When a C substitutional on Al complexed with a N substitutional on O in sapphire (aluminum(III) oxide) (charge +1, spin 1/2, about C1 symmetry, nucleus: N with 1 C at 1.33 Å and 2 Al at 2.05 to 2.13 Å, part of the defect and with the most spin) is calculated with PBEsol on HSE06 geometries (remark: this charge is never the stable one), the isotropic ¹⁴N hyperfine coupling a is 17.8 MHz, the axial ¹⁴N hyperfine coupling b (A∥ = a + 2b) is 25.0 MHz, the quadrupole coupling eQVzz/h of ¹⁴N is -3.15 MHz and the net spin on the atom (in its Voronoi cell) is 0.484 electrons.
When the gas-phase dissociative electron attachment e⁻ + SiF2(OtBu) → SiF(OtBu)⁻ + F is calculated with PBE0-D3(BJ)//ωB97X-D3(BJ) (remark: not checked against measurements), the thermochemical threshold energy at 0 K is 4.47 eV.
We ran r2SCAN+rVV10 on tricarbonyl(trimethylenemethane)ruthenium adsorbed on a full inhibitor layer of aniline (bound by aniline → C6H6N* + H*; 2.7 per nm²), less one molecule per cell, on bare Pnma-NiSi(010) (b < a, c) (in-plane cell area 1.13 nm²) (remark: not checked against measurements; the slab has a lower form) and found that its molecular adsorption energy (negative if bound) is -0.86 eV.
When orthorhombic HfO2 (Pbcn, nonpolar) doped with 6.25 cation% La and 3.12 anion% F (unstressed, disorder represented by a single Hf30La2O62F2 quasirandom cell) is calculated with r2SCAN (remark: not checked against measurements), the shortest edge of the pseudocubic cell is 4.967 Å, the middle edge of the pseudocubic cell is 5.248 Å and the longest edge of the pseudocubic cell is 5.760 Å.
We ran r2SCAN on an In atom (neighbours O at 2.08, 2.11, 2.11, 2.14 and 2.34 Å; nearest metal In at 3.30 Å; 2.76 Å from the defect) at interstitial H (charge +1; as a hydroxyl; nearest metals Ga at 2.4 Å, In at 2.7 Å, In at 2.8 Å, Ga at 2.9 Å and Zn at 3.0 Å) in a-InGaZnO (In:Ga:Zn = 2:1:1) (remark: not checked against measurements; a learned potential made the glass; without the cell's charged background, about 0.2 eV higher per unit of positive charge; with the core hole its sign may differ) and found that its initial-state In 1s binding-energy shift (relative to its element's mean in the defect-free film) is -0.01 eV and its initial-state In 1s binding-energy shift (relative to the same atom without the defect) is 0.36 eV.
We ran harmonic transition-state theory on optB88-vdW//rev-vdW-DF2 on *Mo(NH)(OH) + *H → *Mo(NH) + *H2O over Mo/N-terminated β-phase Mo2N(001) (remark: the same calculation in rev-vdW-DF2 missed its lab check on barriers; probably too high; only an estimate, as no saddle converged) and found that its log10 of the forward rate constant in s⁻¹ (200 °C, per site at unit coverages) is -14.7, its log10 of the forward rate constant in s⁻¹ (300 °C, per site at unit coverages) is -9.3 and its log10 of the forward rate constant in s⁻¹ (400 °C, per site at unit coverages) is -5.5.
We ran LC-ωPBE-D3(BJ)/SMD//B3LYP-D4 on the aqueous cleavage of the Si-O bond of Si(CH2Cl)(OH)2-OSiH3 (a cluster model of a low-k film or a silane's monolayer) by OH⁻ (3 added explicit waters, c(etchant) = 1 mol/L, along the associative path) (remark: this method missed its lab check; the change with temperature is unreliable) and found that its log10 of the Eyring rate per bond in s⁻¹ (80 °C, 1 mol/L of etchant) is 3.6.
When CH3CNCH3 adsorbed on Al-terminated θ-CuAl2(001) is calculated with rev-vdW-DF2, the shortest bond from adsorbate C to surface Al is 2.05 Å, the shortest bond from adsorbate N to surface Al is 1.87 Å, the C-C bond length within the adsorbate is 1.52 Å and the longest C-N bond length within the adsorbate is 1.45 Å.